ferroelectric orthorhombic HfO2 by PBEsol → lattice parameter a 5.205 angstrom, unit-cell parameter b 4.998 angstrom, unit-cell parameter c 5.021 angstrom, calculated density 10.70 g cm⁻³, mean nearest-neighbor separation 2.054 angstrom [observed: HfO2 (tetragonal, P42/nmc): density = 10.01 g/cm³ (high-temperature phase)]
WMo3N4 (P-3m1) by PBE → lattice parameter a 2.855 angstrom, unit-cell parameter c 11.46 angstrom, calculated density 10.83 g cm⁻³, mean nearest-neighbor separation 2.167 angstrom, min. W–1NN distance 2.216 angstrom, first-shell W bond distance (max.) 2.216 angstrom